First-principles data

crystal, symmetry, case, theory, remark, result, experimental value
Nb3ZnIn2, P4/mmm, -, r²SCAN, -, lattice constant a 2.931 Å; lattice constant c 12.74 Å; density 8.708 g/cm³; mean distance to the nearest neighbour 2.859 Å; mean distance from In to its 12 nearest neighbours 3.017 Å, -
C4 Mo2 Si1 Ti1, "P3m1, trigonal", "(11-20)-oriented surface, 8.3 Å thin film", r²SCAN, -, mean distance to the nearest neighbour 1.917 Å; distance between the film's outermost nuclei 7.173 Å; shortest distance between two atoms 1.784 Å, -
Al3 Ta1 Ti2, "Cmmm, orthorhombic", "(010)-oriented surface, 17.8 Å thin film", r²SCAN, -, density of states within about 0.2 eV of the Fermi level 0.647 states/eV per atom, -
Ag1 Au6 Mg1, "P-6m2, hexagonal", "neutral V_Au (site 2 of 2), 24-atom cell, μi = μi(pure element)", PET-MAD-S 1.6 (machine-learned potential), -, defect formation energy 0.6 eV, -
Ni4CuIn, F-43m, "Ag substituting for Ni, 1 in 16", LDA, not the ground state; doubtful, density of states within about 0.4 eV of the Fermi level 0.994 states/eV per atom, -
Co1 Mn2 V1, "Fm-3m, cubic", "(110)-oriented surface, 4.0 Å thin film", PBEsol+DMFT, -, computed band gap 0.0 eV, -
Al5 Ir1 Ni2 Rh2, "R3m, rhombohedral", "Si_Al (next to 1 Ir, 1 Ni and 6 Rh), 20% Si-doped", HSE, -, density of states within about 0.4 eV of the Fermi level 0.201 states/eV per atom, -
rock-salt TiC, "Fm-3m, cubic", "Re_Ti, 6.25% Re-doped", mBEEF, -, density of states within about 0.4 eV of the Fermi level 0.258 states/eV per atom, -
delafossite LaCuO2, "R-3m, rhombohedral", "Gd_La, 1/13 substitution", HSE, "doubtful: the step to a band edge, which was taken from another method's bands, may not hold here", computed widest gap near the Fermi level 4.182 eV; computed gap between filled and empty levels 4.182 eV, -
keatite (SiO2), P43212, -, r2SCAN0, -, computed widest gap near the Fermi level 8.648 eV; computed gap between filled and empty levels 8.648 eV, SiO2 (phase not stated): band gap = 8.8 eV
C5 Ta4 W1, "I4/mmm, tetragonal", "(001)-oriented surface, 11.0 Å thin film", HSE, -, computed band gap 0.0 eV, -
Hf5Nb3CN7, Pm, "neutral Nb vacancy (site 2 of 3), 32-atom cell, from the pure elements", r2SCAN+SOC, doubtful: it includes the strain energy of another functional's geometry, defect formation energy 1.6 eV, -
GaAlN2, Pna21, "(010) surface, 6.3 Å film", HSE, -, computed smallest direct gap 3.546 eV, -
Hf1 O8 Zr3, "Cm, monoclinic", "neutral V_O (site 5 of 8), calculated in a cell of 36 atoms", HISS, -, computed widest gap near the Fermi level 4.198 eV; computed gap between filled and empty levels 2.313 eV, -
F2 O3 Te2, "P-1, triclinic", "two-dimensional crystal, 1L nanosheet", rVV10, -, cleavage energy 0.6 J/m², -
Cu3 S4 Sb1, "Pmn21, orthorhombic", "Bi_S (site 3 of 3), 1/16 substitution", GGA-PBEsol, -, density of states within about 0.4 eV of the Fermi level 0.388 states/eV per atom, -